Simulation summary

Q: What does PBEsol on r²SCAN geometries give for an interstitial Mn atom in cobalt disilicide (CoSi2) (Fm-3m) (remark: not checked against measurements)?
A: The dissolution energy of Mn, referenced to bulk Mn is -0.75 eV.

Q: What does PBEsol on r²SCAN geometries give for substitutional In on the W site in tungsten disilicide (WSi2) (I4/mmm) (Δμi ≤ 0 and vacancy E_f ≥ 0 as the only bounds on the rich limits, no limits from other compounds) (remark: not checked against measurements; may not be converged with the cell's size)?
A: The dissolution energy of In from bulk In (W-rich) is 5.23 eV and the dissolution energy of In from bulk In (Si-rich) is 3.89 eV.

Task: estimate the rev-vdW-DF2 on r²SCAN+rVV10 geometries result for one NH3 molecule in amorphous SiO2 of ordinary density, built by bond switching (at one cell's lowest site, centred 2.11 Å from the nearest atom of the undisturbed glass, closest contact N to Si 1.90 Å) (remark: not checked against measurements; the glass is a bond-switching model).
Answer: dissolution energy (referenced to the free gas, negative if favorable) -0.81 eV

Task: estimate the DFT (r2SCAN) result for interstitial Si in Ta2N (P-31m) (remark: not checked against measurements; it pushes an atom of N off its site).
Answer: dissolution energy of Si, referenced to bulk Si 4.32 eV

Task: estimate the DFT (r2SCAN) result for interstitial Al in amorphous LaAlO3 (defect charge +1, EF at mid-gap, mean over cells (lowest-energy site in each)) (remark: not checked against measurements; a learned potential made the glass).
Answer: E_sol (ref. bulk Al) -0.39 eV and solution energy relative to a free Al atom -3.98 eV

Task: estimate the HSE06 on r²SCAN geometries result for interstitial Na in amorphous SiO2 (defect charge +1, EF at mid-gap, mean over cells (lowest-energy site in each)) (remark: not checked against measurements; a learned potential made the glass).
Answer: solution energy relative to a free Na atom -2.98 eV

Q: What does DFT (r2SCAN) give for an interstitial metal atom, Al, in a-SiN:H with hydrogen concentration of 20 at.% (defect charge +2, EF at mid-gap, mean over cells (lowest-energy site in each)) (remark: not checked against measurements; the glass is a bond-switching model; charge or spin leaves the guest in some cells; the guest binds to a flaw of the glass in some cells)?
A: The E_sol (ref. bulk Al) is 1.66 eV and the solution energy relative to a free Al atom is -1.93 eV.

Q: What does optB86b-vdW on r²SCAN geometries give for substitutional Ru on the Si site in titanium disilicide (TiSi2) (Fddd) (remark: not checked against measurements)?
A: The Ru impurity formation energy, referenced to bulk Ru and bulk Si is 1.33 eV.

Q: What does RPBE on r²SCAN geometries give for substitutional Co on the N site in divanadium nitride (V2N) (P-31m) (lowest-energy inequivalent site) (remark: not checked against measurements)?
A: The heat of solution of cobalt (references: bulk Co, N2) is 4.67 eV.

Q: What does RPBE on r²SCAN geometries give for substitutional Mg on the Ni site in nickel monoaluminide (NiAl) (Pm-3m) (Δμi ≤ 0 and vacancy E_f ≥ 0 as the only bounds on the rich limits, no limits from other compounds) (remark: not checked against measurements)?
A: The dissolution energy of Mg from bulk Mg (Ni-rich) is 2.00 eV and the dissolution energy of Mg from bulk Mg (Al-rich) is 0.96 eV.

Q: What does DFT (r2SCAN) give for substitutional Na on the Ti site in titanium trialuminide (TiAl3) (I4/mmm) (Δμi ≤ 0 and vacancy E_f ≥ 0 as the only bounds on the rich limits, no limits from other compounds) (remark: not checked against measurements)?
A: The dissolution energy of Na from bulk Na (Ti-rich) is 3.02 eV and the dissolution energy of Na from bulk Na (Al-rich) is 1.28 eV.

Q: What does PBEsol on rescaled r²SCAN geometries give for interstitial H in TiC (Fm-3m) (most stable site, H next to 1 C, H taken from H2 gas) (remark: not checked against measurements)?
A: The solution energy E_sol excluding zero-point energy is 0.81 eV and the dissolution energy with r2SCAN zero-point correction is 0.99 eV.